DFT results

formula	method	result
Pd₇Se₄(100) [P2₁2₁2]/MoSi₂(001) [I4/mmm] stack	r²SCAN+rVV10	W_sep 2.91 J m-2; shortest distance across the interface 2.25 Å; Φ(Pd₇Se₄) − Φ(MoSi₂) 0.200 eV
HoAs(100) [Fm-3m]/Na₂PtO₂(001) [Immm] stack	r²SCAN+rVV10	shortest distance across the interface 2.34 Å; potential step due to the interface dipole 2.04 eV